DFT results

Within WC, the point defect S_{Cl} (4-fold site) in AuRbCl4 (C2/c, no. 15) (sublattice concentration 1/24) is found to have a total spin moment ms of the cell of 1 Bohr magnetons and a maximum atom-resolved spin moment of 0.445 Bohr magnetons. Within r2SCAN, the point defect Zn_{Ge} (site 2 of 2) in 4H-Ge (sublattice concentration 1/32) is found to have a cell length a of 3.988 Å, a lattice constant c of 13.23 Å, an average distance from the dopant site to its 4 nearest neighbors of 2.428 Å and a ΔV/V (per-atom volumes) of -0.104 %. Within HSE06+D3, an atomically thin sheet of Bi2Sb4STe8 (Cm, no. 8) (layer count 1) is found to have a mean nearest-neighbor separation of 2.968 Å, a distance between the outermost atomic planes of 7.404 Å, a cell length a of 4.233 Å and a b lattice parameter of 11.22 Å. The point defect Rh_{Si} in Cr3Si-type Mo3Si (sublattice concentration 1/8) was studied in PET-MAD-S 1.6 (machine-learned potential), where its ΔE_sub equals 0.9 eV. Within BEEF-vdW, the (010) surface of SrCuMnSe3 (P21/m) (3.9 Å film) is found to have an average DOS within approximately ±0.2 eV of the Fermi level of 0.395 states/eV per atom, a DOS spin polarization near EF of 100 % and a maximum atom-resolved spin moment of 3.623 Bohr magnetons. TaMoN (Cm) was studied in HSE06, where its average DOS within approximately ±0.2 eV of the Fermi level equals 0.497 states/eV per atom and its mean Fermi velocity ⟨vF⟩ equals 4.133 10⁵ m/s. The (110) surface of AlFe2Si (P4/mmm, no. 123) (3.9 Å thick layer) was studied in HISS, where its net magnetic moment μ equals 1.3 μB per atom. A neutral Cu vacancy (next to 1 Au, 6 Cu and 4 Ga) in Au3Cu7Ga4 (P-1) (28-atom cell, from the pure elements) was studied in PBEsol, where its defect formation energy equals 0.3 eV. Within PBEsol, the (100) surface of CuPd7P2 (I4/mmm, no. 139) (7.8 Å thick layer) is found to have an average DOS within approximately ±0.2 eV of the Fermi level of 0.528 states/eV per atom. Within r2SCAN, the point defect Mg_{Rh}⁰ in Rh4Mg8Ca (C2/m, no. 12) (26 atoms per supercell) is found to have an average DOS within approximately ±0.4 eV of the Fermi level of 0.416 states/eV per atom. Cr5MgSe8 (I-4m2, no. 119) was studied in LDA, where its average DOS within approximately ±0.4 eV of the Fermi level equals 0.313 states/eV per atom, its DOS spin polarization near EF equals 97.60 % and its maximum atom-resolved spin moment equals 3.782 Bohr magnetons. Within PBEsol+DMFT, the point defect Sc_{Ni} in spinel Ni2GeO4 (sublattice concentration 1/8) is found to have a largest paramagnetic-state d-shell local moment at long times of 1.886 Bohr magnetons and a maximum short-time (τ = 0) d-shell moment of 1.921 Bohr magnetons. Within r2SCAN, the point defect Ca_{Mg} in CuAuMgO4 (Imma, no. 74) (sublattice concentration 1/4) is found to have a ΔE_sub of -0.8 eV. Within PBEsol+DMFT, Mn3Pt (Pm-3m) is found to have a largest paramagnetic-state d-shell local moment at long times of 1.389 Bohr magnetons, a maximum short-time (τ = 0) d-shell moment of 2.461 Bohr magnetons and a quasiparticle mass renormalization of 3.019. V substituting for Al (next to 9 Al and 3 Mn) in gamma2-Mn5Al8 (R3m) (1 in 16) was studied in r2SCAN (remark: doubtful: the cells may be in different spin or electronic states, so their differences needn't come from the stated change), where its average DOS within approximately ±0.4 eV of the Fermi level equals 0.499 states/eV per atom, its DOS spin polarization near EF equals -21.13 %, its total spin moment ms of the cell equals 20.46 Bohr magnetons and its maximum atom-resolved spin moment equals 3.572 Bohr magnetons. The point defect Sc_{i}⁰ in ZrSc3O (Pm-3m, no. 221) (35-atom cell, chemical potentials of the pure elements) was studied in HSE06 (remark: doubtful: it includes the strain energy of another functional's geometry), where its defect formation energy equals 3.6 eV. Within SOGGA, the point defect Cl_{Se} (next to 2 Ta and 1 W) in WTaS3Se (P1, no. 1) (sublattice concentration 1/4) (remark: doubtful: it includes the strain energy of another functional's geometry) is found to have a ΔE_sub of -0.9 eV. HT-PtTiGe was studied in MS-PBEl, where its average DOS within approximately ±0.4 eV of the Fermi level equals 0.407 states/eV per atom. Al substituting for Zn (14-fold site) in PdNiZn5 (P4/mmm) (1 in 20) was studied in r2SCAN, where its average DOS within approximately ±0.4 eV of the Fermi level equals 0.351 states/eV per atom. The (001) surface of TiO2 (Pnma, no. 62) (4.5 Å thick layer) was studied in HSEsol, where its calculated bandgap equals 3.6 eV. Experimentally, bulk TiO2 (phase not stated) has a band gap of 3.1 eV (298 K). The point defect Ti_{i}⁰ in Ti2HfMgO7 (C2, no. 5) (33 atoms per supercell) was studied in HSE06, where its calculated gap between the highest occupied and lowest unoccupied levels equals 1.715 eV and its maximum atom-resolved spin moment equals 1.019 Bohr magnetons. Within LDA, Pt substituting for Pd in Ca4PdAg (P4/mcc) (1 in 4) is found to have an average DOS within approximately ±0.4 eV of the Fermi level of 0.693 states/eV per atom. GaInAs2 (Cmmm, no. 65) was studied in HSE06, where its Debye temperature from elastic constants equals 258.0 K. Within r2SCAN, the point defect Ir_{Zn}⁰ in ZnIr3Hf4 (I4/mmm, no. 139) (32-atom cell, chemical potentials of the pure elements) is found to have a defect formation energy of -1.1 eV. Within r2SCAN+D4, a neutral La interstitial in La13Zn2 (P-1) (30-atom cell) is found to have an average DOS within approximately ±0.4 eV of the Fermi level of 1.232 states/eV per atom. The (100) surface of AlAu2Sr2 (Fdd2, no. 43) (8.1 Å thick layer) was studied in r2SCAN+D4+SOC, where its work function φ equals 2.9 eV. The point defect Cl_{Se} in InAgSe2 (R-3m, no. 166) (sublattice concentration 1/26) was studied in HSE06 (remark: doubtful: it includes the strain energy of another functional's geometry), where its ΔE_sub equals -1.2 eV. The point defect Hg_{In} in Ga2In2Mg (P4/mbm, no. 127) (sublattice concentration 1/12) was studied in PBEsol, where its average DOS within approximately ±0.4 eV of the Fermi level equals 0.448 states/eV per atom. Within LDA, the (11-20) surface of Au3Sb2 (R-3m) (5.9 Å film) (remark: doubtful: it includes the strain energy of another functional's geometry) is found to have a specific surface energy of 0.9 J m-2. Within PBEsol, BaSF (C2/m, no. 12) is found to have a formation energy per atom of -2.7 eV/atom. The (100) surface of Cd2SeTe (P4/nmm, no. 129) (8.3 Å thick layer) was studied in r2SCAN, where its calculated Eg (direct) equals 1.325 eV. Within PBEsol, ZrHf3Y3LaO14 (R-3m, no. 166) is found to have an atomic volume of 13 Å3/atom.